Calculated properties

| Compound | Symmetry | Method | Electron effective mass m* [m₀] |
|---|---|---|---|
| bismuth chromite | P2₁/c | r2SCAN+U | 1.40 |